clean Ru(0001), tricarbonyl(trimethylenemethane)ruthenium adsorbed on a full inhibitor layer of (3-aminopropyl)triethoxysilane (bound by APTES → SiC9H22NO3* + ½ H2; 1.3 per nm²), less one molecule per cell,, surface cell area 1.57 nm² / r2SCAN+rVV10 / shortest adsorbate–surface C–Ru distance (C of the adsorbate, Ru of the surface) 2.43 Å / Δz of the precursor's Ru from the undisturbed layer's top heavy atom, positive above it -2.3 Å / net Bader charge of the adsorbed molecule -0.25 e